{"formula": "Al4NP2Sb", "sg": "Pmm2, no. 25", "xc": "r2SCAN-L", "theoretical band gap [eV]": 0.00}
{"formula": "B2CuRh5Sc2", "sg": "P4/mbm, no. 127", "case": "Fe_{Cu}, 1 in 4", "xc": "r2SCAN+rVV10", "substitution energy [eV]": -0.32}
{"formula": "layered hexagonal MgMoN2", "case": "Ni_{Mo}, 1 in 8", "xc": "DFT-r2SCAN", "unit cell dimension a [angstrom]": 2.935, "unit cell dimension c [angstrom]": 10.46, "average distance from the dopant site to its 6 nearest neighbors [angstrom]": 2.161, "ΔV_atom/V_atom [%]": 0.305}
{"formula": "AlB2N3", "case": "O substituting for N in a sheet, 16.7% O", "xc": "WC", "total spin moment per cell [μ_B]": 1, "highest spin magnetic moment among all atomic sites [μ_B]": 0.205}
{"formula": "HgSn2Sr4", "sg": "R-3m, no. 166", "case": "Sb_{Sn}, 1 in 8", "xc": "DFT-r2SCAN", "remark": "doubtful", "total spin moment per cell [μ_B]": 1}
{"formula": "CrPt5", "sg": "Amm2", "case": "Ni substituting for Cr, 1 in 6", "xc": "DFT-PBEsol", "near-Fermi-level density of states (DOS, window half-width ≈ 0.4 eV) [states/eV per atom]": 1.397, "spin polarization near the Fermi level [%]": 9.28, "highest spin magnetic moment among all atomic sites [μ_B]": 2.407}
{"formula": "CoP2Rh4Sr", "sg": "Immm, no. 71", "xc": "DFT-r2SCAN", "formation energy from the elements [eV/atom]": -0.68}
{"formula": "O3SiZn", "sg": "R3c, no. 161", "experiment": "O3SiZn (phase not stated): formation enthalpy -294.6 kcal/mol (298 K)", "xc": "DFT (LDA)", "remark": "doubtful: it includes the strain energy of another functional's geometry", "formation energy from the elements [eV/atom]": -2.64}
{"formula": "HfZrPtTe6", "sg": "P3m1", "case": "neutral Te vacancy (site 3 of 6), 36-atom cell, from the pure elements", "xc": "DFT-r2SCAN", "remark": "doubtful: it includes the strain energy of another functional's geometry", "formation enthalpy [eV]": 3.39}
{"formula": "O2Ta", "sg": "P2_1/c, no. 14", "case": "(010)-oriented surface, 4.8 Å film", "xc": "DFT-PBEsol", "specific surface energy [J m⁻²]": 1.32}
{"formula": "Ag2Pt3", "sg": "R-3m, no. 166", "case": "(10-11)-oriented surface, 9.6 Å film", "xc": "vdW-DF-C09", "remark": "doubtful", "WF [eV]": 5.11}
{"formula": "Se3Ta2", "sg": "P2_1/m, no. 11", "case": "(010)-oriented surface, 5.0 Å film", "xc": "DFT-HSE06", "theoretical Eg (direct) [eV]": 0.981}
{"formula": "Mo3V", "sg": "Immm, no. 71", "case": "(010)-oriented surface, 8.7 Å film", "xc": "DFT (LDA)", "remark": "doubtful", "near-Fermi-level density of states (DOS, window half-width ≈ 0.2 eV) [states/eV per atom]": 0.789}
{"formula": "W2MoSi5C8", "sg": "R3m", "xc": "DFT-r2SCAN", "near-Fermi-level density of states (DOS, window half-width ≈ 0.4 eV) [states/eV per atom]": 0.311}
{"formula": "Li", "sg": "Immm, no. 71", "xc": "DFT-PBEsol", "unit cell dimension a [angstrom]": 3.037, "cell parameter along the b axis [angstrom]": 3.051, "unit cell dimension c [angstrom]": 4.359}
{"formula": "Fe2Mn", "sg": "Fmmm, no. 69", "case": "(001)-oriented surface, 6.0 Å film", "xc": "DFT-PBEsol", "WF [eV]": 5.00}
{"formula": "rock-salt ScSe", "sg": "Fm-3m", "case": "(110) surface, 21.0 Å film", "xc": "DFT-HSE06", "near-Fermi-level density of states (DOS, window half-width ≈ 0.2 eV) [states/eV per atom]": 0.491}
{"formula": "Ca2Ag5Zn5", "sg": "Pmmm", "case": "neutral Ca vacancy (next to 6 Ag and 12 Zn), 24-atom cell", "xc": "DFT-PBEsol", "near-Fermi-level density of states (DOS, window half-width ≈ 0.4 eV) [states/eV per atom]": 0.422}
{"formula": "Ag8Cr", "sg": "I4/mmm, no. 139", "case": "V_{Ag}^× (next to 10 Ag and 2 Cr), 27-atom cell", "xc": "DFT (LDA)", "remark": "doubtful", "spin polarization near the Fermi level [%]": -0.93}
{"formula": "Sb2Se3Te2", "sg": "C2/m, no. 12", "xc": "SCAN+rVV10", "conduction-band effective mass [m_0]": 0.17}
{"formula": "AsCuO2", "sg": "P-1, no. 2", "case": "two-dimensional structure, 3 layers", "xc": "LDA+U", "conduction-band effective mass [m_0]": 0.89}
{"formula": "MoN6Ta5", "sg": "P31m, no. 157", "case": "C_{N} (next to 5 Ta), 1 in 18", "xc": "HISS", "near-Fermi-level density of states (DOS, window half-width ≈ 0.4 eV) [states/eV per atom]": 0.138}
{"formula": "Rh2Sr", "sg": "P6_3/mmc, no. 194", "case": "(10-10)-oriented surface, 14.0 Å film", "xc": "MACE-MPA-0 (machine-learned potential)", "specific surface energy [J m⁻²]": 1.03}
{"formula": "Ti4Cu2O", "sg": "Fd-3m", "case": "Hf substituting for Ti (6-fold site), 1 in 16", "xc": "DFT-PBEsol", "near-Fermi-level density of states (DOS, window half-width ≈ 0.4 eV) [states/eV per atom]": 0.883, "spin polarization near the Fermi level [%]": -1.97, "total spin moment per cell [μ_B]": 1.165, "highest spin magnetic moment among all atomic sites [μ_B]": 0.069}